First-principles data

tetragonal Ta5TiIn2 in #139 by PET-OMAD-S (machine-learned potential) → formation energy referenced to the P4/mmm phases of Ti3In and Ta3In 47.78 meV atom⁻¹
trigonal MgPbSnS3(11-20) surface in #156, 9.9 Å film by hybrid DFT (HSE06) → theoretical minimum direct band gap 1.147 eV